First-principles data

When N on O's site next to N on O's site in monoclinic ZrO2 in P21/c (charge -1, spin 1/2, on the O site with 4 Zr at a mean 2.21 Å and the O site with 4 Zr at a mean 2.21 Å, about Ci symmetry, nucleus: Zr with 5 O at 2.07 to 2.30 Å and 2 N at 2.12 to 2.26 Å, 2.12 Å from the atom with the most spin, mean of 2 alike) is calculated with r2SCAN on HSE06 geometries (remark: this charge is never the stable one; the isotropic part lacks core polarization; in a test radical the isotropic part was over 25% off the all-electron value), the axial ⁹¹Zr hyperfine coupling b (A∥ = a + 2b) is -3.16 MHz.